## hexagonal niobium nitride (#186)
r²SCAN results
density of states within about 0.2 eV of the Fermi level: 0.256 states/eV per atom
mean Fermi velocity: 3.191 10⁵ m/s